Calculated properties

1. amorphous InGaZnO4 quenched at 3 K/ps, O atom (of a hydroxyl; neighbours Zn at 1.97 Å (which has 4 O), Zn at 2.05 Å (4 O), In at 2.22 Å (5 O); H at 0.984 Å; 0.98 Å from the defect) at an O vacancy holding two H (charge +2; as one H on metal and a hydroxyl; the missing O was bonded to 3 Ga; nearest metals Ga at 1.6 Å, Ga at 2.1 Å, Ga at 2.7 Å, Ga at 2.9 Å and In at 3.4 Å): r2SCAN (remark: such values missed their lab check; a learned potential made the glass; includes a lasting rearrangement of the glass) quadrupole coupling C_Q of ¹⁷O -4.78 MHz, field-gradient asymmetry η 0.21
2. amorphous In-Ga oxide (In:Ga = 3:1), O atom (bonded to 4 In; 2.92 Å from the defect) (the lower in coupling of 2 such) at an O vacancy holding two H (charge +2; as one H on metal and a hydroxyl; the missing O was bonded to 3 In; nearest metals In at 1.8 Å, In at 2.2 Å, In at 2.3 Å, In at 3.7 Å and In at 3.7 Å): r2SCAN (remark: such values missed their lab check; a learned potential made the glass) quadrupole coupling C_Q of ¹⁷O 3.42 MHz, field-gradient asymmetry η 0.29
3. amorphous In-Ga-Zn-O (In:Ga:Zn = 2:1:2), O atom (of a hydroxyl; neighbours Zn at 1.90 Å (which has 4 O), In at 2.10 Å (6 O); H at 1.011 Å; 1.01 Å from the defect) at interstitial H (charge -1; as a hydroxyl; nearest metals Zn at 2.3 Å, Zn at 2.4 Å, In at 2.5 Å, In at 2.7 Å and In at 3.3 Å): r2SCAN (remark: such values missed their lab check; a learned potential made the glass; metals trap two of the electrons, and in HSE06 such forms are almost never as stable as charge +1; includes a lasting rearrangement of the glass) quadrupole coupling C_Q of ¹⁷O 3.97 MHz, field-gradient asymmetry η 0.58
4. amorphous In-Ga-Zn-O (In:Ga:Zn = 2:1:1), O atom (neighbours Ga at 1.84 Å (which has 4 O), In at 2.13 Å (6 O), In at 2.19 Å (6 O); 2.58 Å from the defect) at interstitial H (charge -1; as H on metal; nearest metals In at 1.8 Å, Ga at 2.6 Å, Zn at 2.7 Å, Zn at 2.7 Å and In at 2.7 Å): HSE06 on r2SCAN geometries (remark: such values missed their lab check; a learned potential made the glass; usually not the lowest form at this charge; includes a lasting rearrangement of the glass) quadrupole coupling C_Q of ¹⁷O 4.67 MHz, field-gradient asymmetry η 0.78
5. amorphous In-Ga-Zn-O (In:Ga:Zn = 2:1:3), O atom (bonded to 2 In, 1 Ga and 1 Zn at 1.97 to 2.28 Å), defect-free, quenched sample 1: LAK on r2SCAN geometries (remark: such values missed their lab check; a learned potential made the glass) quadrupole coupling C_Q of ¹⁷O -2.51 MHz
6. amorphous In-Ga-Zn-O (In:Ga:Zn = 4:2:3), O atom (bonded to 1 In, 1 Ga and 2 Zn; 3.18 Å from the defect) at interstitial H (charge +1; as a hydroxyl; nearest metals Zn at 2.4 Å, Zn at 2.5 Å, Ga at 2.6 Å, In at 2.7 Å and In at 2.8 Å): HSE06 on r2SCAN geometries (remark: such values missed their lab check; a learned potential made the glass) quadrupole coupling C_Q of ¹⁷O -2.92 MHz
7. amorphous In-Ga-Zn oxide (In:Ga:Zn = 3:1:1), O atom (bonded to 2 In and 1 Ga; 3.28 Å from the defect) at an O vacancy (charge +2; the missing O was bonded to 2 In, 1 Ga and 1 Zn; nearest metals Zn at 2.1 Å, In at 2.5 Å, In at 2.5 Å, Ga at 2.7 Å and In at 3.5 Å): HSE06 on r2SCAN geometries (remark: such values missed their lab check; a learned potential made the glass; includes a lasting rearrangement of the glass) quadrupole coupling C_Q of ¹⁷O 3.10 MHz
8. amorphous indium gallium oxide with an atomic In:Ga ratio of 1:2, O atom (bonded to 1 In and 2 Ga; 3.01 Å from the defect) at interstitial H (charge -1; as H on metal; nearest metals Ga at 1.5 Å, Ga at 2.1 Å, In at 2.8 Å, Ga at 2.8 Å and In at 2.9 Å): HSE06 on r2SCAN geometries (remark: such values missed their lab check; a learned potential made the glass; usually not the lowest form at this charge) quadrupole coupling C_Q of ¹⁷O 5.44 MHz
9. a-Ga2O3, O atom (bonded to 3 Ga; 3.39 Å from the defect) at interstitial H (charge -1; as a hydroxyl; nearest metals Ga at 2.5 Å, Ga at 2.5 Å, Ga at 2.8 Å, Ga at 3.0 Å and Ga at 3.0 Å): HSE06 on r2SCAN geometries (remark: such values missed their lab check; a learned potential made the glass; metals trap two of the electrons, and in HSE06 such forms are almost never as stable as charge +1; includes a lasting rearrangement of the glass) quadrupole coupling C_Q of ¹⁷O 4.16 MHz
10. amorphous In-Ga-Zn-O (In:Ga:Zn = 1:3:6), O atom (bonded to 1 In, 1 Ga and 2 Zn; 2.76 Å from the defect) at an O vacancy holding one H (charge +1; as H on metal; the missing O was bonded to 1 In, 1 Ga and 2 Zn; nearest metals Ga at 1.9 Å, Zn at 2.0 Å, Zn at 2.4 Å, In at 2.8 Å and Zn at 3.6 Å): LAK on r2SCAN geometries (remark: such values missed their lab check; a learned potential made the glass) quadrupole coupling C_Q of ¹⁷O -2.28 MHz